When an O atom (bonded to 2 In and 1 Zn at 1.95 to 2.08 Å) in amorphous InGaZnO4 (defect-free, quenched sample 7) is calculated with HSE06 on r2SCAN geometries (remark: such values missed their lab check; a learned potential made the glass), the quadrupole coupling C_Q of ¹⁷O is 5.01 MHz.